DFT results

| compound | case | functional | remark | solute segregation energy, referenced to an interstitial site in bulk Cu (negative values favour segregation) [eV] |
|---|---|---|---|---|
| N at the coincidence interface of Cu(001) with TiN(001) | substituting on the most compressed Cu site, one solute atom per 0.83 nm², matched at 13:9 surface cells, rotated by 33.7°, TiN strained by 1.5% and 1.5% | r2SCAN | not checked against measurements; an idealized interface, with no sites tried inside the TiN | 0.05 |